| formula | case | theory | remark | initial-state average ICOHP of the back bonds to Ru left unbroken, for surface Ru that gains 1 added Br neighbours [eV] | mean ICOHP of the intact Ru–Ru back bonds after modification, for surface Ru bonded to 1 added Br [eV] |
|---|---|---|---|---|---|
| initially unpassivated ruthenium (0001) surface with bromine adsorbed to an areal density of 1.3 atoms/nm² | 0.76 nm² cell | r2SCAN+rVV10 | from a provisional projection | -1.57 | -1.49 |